DFT (r2SCAN) run on CaRh2As2 (I4/mmm, #139), (001) face finished: vacuum work function = 2.14 eV
DFT (r2SCAN) run on Hf2Ni (I4/mcm, #140), (310) face, ISPIN = 1 finished: vacuum work function = 3.76 eV
DFT (PBEsol) run on Ca2Mo2C3 (C2/m, #12), (31-1) face finished: vacuum work function = 3.43 eV
DFT (r2SCAN) run on Fe2Co (I4/mmm, #139), (110) face finished: vacuum work function = 4.88 eV
DFT (r2SCAN) run on Ba3MgAu3 (C2/m, #12), (10-1) face finished: vacuum work function = 2.59 eV
DFT (r2SCAN) run on Co2MnGe (Fm-3m), (110) surface finished: vacuum work function = 4.63 eV
DFT (r2SCAN) run on CaLuHf2N4 (R-3m, #166), (0001) face finished: vacuum work function = 3.34 eV
DFT (r2SCAN) run on Ti3ON (R-3, #148), (2-1-13) face finished: vacuum work function = 3.77 eV
DFT (r2SCAN) run on Sr2ZnF2 (I4/mmm, #139), (101) face finished: vacuum work function = 2.44 eV
r²SCAN+rVV10 run on C40 TaSi2, (10-11) face finished: vacuum work function = 4.71 eV; vs experiment: TaSi2 (P6222): work function 4.71 eV (298 K)
DFT (r2SCAN) run on TiAl5 (P6_322, #182), (21-30) face finished: vacuum work function = 4.08 eV
DFT (r2SCAN) run on HfCu4Si2 (P4_2/mnm, #136), (001) face finished: vacuum work function = 4.69 eV
DFT (PBEsol) run on SrLa2Si2S2 (R-3m, #166), (10-14) face finished: vacuum work function = 3.21 eV
DFT (r2SCAN) run on Ca6Ta7N14 (P-1, #2), (12-2) face finished: vacuum work function = 2.03 eV
DFT (r2SCAN) run on TiTaRe2 (R-3m), (02-21) surface finished: vacuum work function = 4.07 eV
DFT (r2SCAN) run on MgAl2Si2 (P-3m1), (01-11) surface finished: vacuum work function = 3.86 eV
DFT (r2SCAN) run on TaMo3 (P4/nmm, #129), (118) face finished: vacuum work function = 3.97 eV
DFT (r2SCAN) run on MgV2B6 (R-3m, #166), (11-23) face finished: vacuum work function = 4.37 eV
DFT (r2SCAN) run on CaBe2Ge2 (P4/nmm, #129), (112) face finished: vacuum work function = 4.01 eV
DFT (r2SCAN) run on Fe3Pt (Immm, #71), (010) face finished: vacuum work function = 4.86 eV
DFT (r2SCAN) run on WC-type RuB, (11-22) face finished: vacuum work function = 4.37 eV
DFT (r2SCAN) run on CaBeSi (P63/mmc), (10-10) surface finished: vacuum work function = 3.53 eV
r²SCAN+rVV10 run on NaBaCu2Sb2 (P-3m1, #164), (0001) face finished: vacuum work function = 3.00 eV
DFT (r2SCAN) run on NbMo2C2 (R-3m, #166), (01-18) face finished: vacuum work function = 3.91 eV